[r2SCAN] Sr2ScAu4Ga3 [P-4m2]: reflectance at 450 nm = 61 %, reflectance at 550 nm = 58 %, reflectance at 633 nm = 63 %, reflectance at 650 nm = 64 %
[r2SCAN] cubic Sr2Ca6IrAu [#225]: reflectance at 450 nm = 56 %, reflectance at 550 nm = 47 %, reflectance at 633 nm = 58 %, reflectance at 650 nm = 59 %
[r2SCAN] Co3Ge [P63/mmc]: reflectance at 450 nm = 58 %, reflectance at 550 nm = 61 %, reflectance at 633 nm = 63 %, reflectance at 650 nm = 63 %
[r2SCAN] tetragonal Zr4Zn3In [#123]: reflectance at 450 nm = 54 %, reflectance at 550 nm = 55 %, reflectance at 633 nm = 54 %, reflectance at 650 nm = 53 %
[r2SCAN] Ba2LaAu6 [P6/mmm]: reflectance at 450 nm = 33 %, reflectance at 550 nm = 43 %, reflectance at 633 nm = 49 %, reflectance at 650 nm = 51 %
[r2SCAN] Sc6Au5Ga [Cmmm]: reflectance at 450 nm = 36 %, reflectance at 550 nm = 37 %, reflectance at 633 nm = 46 %, reflectance at 650 nm = 47 %
[r2SCAN] Mg2PdZn [Cmcm]: reflectance at 450 nm = 67 %, reflectance at 550 nm = 70 %, reflectance at 633 nm = 72 %, reflectance at 650 nm = 73 %
[r2SCAN] C14 ScFe2 [P63/mmc]: reflectance at 450 nm = 52 %, reflectance at 550 nm = 56 %, reflectance at 633 nm = 57 %, reflectance at 650 nm = 57 %
[r2SCAN] trigonal ordered YMg0.5Zn1.5 [#164]: reflectance at 450 nm = 53 %, reflectance at 550 nm = 52 %, reflectance at 633 nm = 53 %, reflectance at 650 nm = 52 %
[r2SCAN] tetragonal FeIr6Ga [#123]: reflectance at 450 nm = 72 %, reflectance at 550 nm = 73 %, reflectance at 633 nm = 71 %, reflectance at 650 nm = 71 %
[r2SCAN] monoclinic ZrPdAu4 [#12]: reflectance at 450 nm = 49 %, reflectance at 550 nm = 49 %, reflectance at 633 nm = 53 %, reflectance at 650 nm = 54 %
[r2SCAN] orthorhombic Sr5Ca2Sn3N2 [#65]: reflectance at 450 nm = 39 %, reflectance at 550 nm = 39 %, reflectance at 633 nm = 37 %, reflectance at 650 nm = 37 %
[r2SCAN] hexagonal NbCrB4 [#191]: reflectance at 450 nm = 50 %, reflectance at 550 nm = 52 %, reflectance at 633 nm = 62 %, reflectance at 650 nm = 63 %
[r2SCAN] hexagonal Ca3In [#194]: reflectance at 450 nm = 48 %, reflectance at 550 nm = 57 %, reflectance at 633 nm = 56 %, reflectance at 650 nm = 58 %
[r2SCAN] tetragonal Cu2ZnGaS4 [#121]: reflectance at 450 nm = 17 %, reflectance at 550 nm = 11 %, reflectance at 633 nm = 12 %, reflectance at 650 nm = 11 %
[r2SCAN] Cu2PtAl [I-4m2]: reflectance at 450 nm = 49 %, reflectance at 550 nm = 61 %, reflectance at 633 nm = 68 %, reflectance at 650 nm = 69 %